Calculated properties

According to r2SCAN + harmonic transition-state theory, interstitial S (S_{i}) diffusion in zirconium disilicide in Cmcm (at rest S takes a site of Si and pushes that atom out, in the fastest direction, along [100]) (remark: not checked against measurements; one saddle of the network is mostly a move of host atoms, with an assumed prefactor; most of the impurity would be trapped at vacancies, so a measured diffusivity would be lower) has a log₁₀ D (D in m²/s) at 100 °C of -21.5, a log₁₀ D (D in m²/s) at 400 °C of -15.0, a log₁₀ D (D in m²/s) at 800 °C of -12.0, an apparent activation energy of the diffusion coefficient at 400 °C of 1.07 eV and a log₁₀[D₀/(m² s⁻¹)] at 400 °C of -7.0.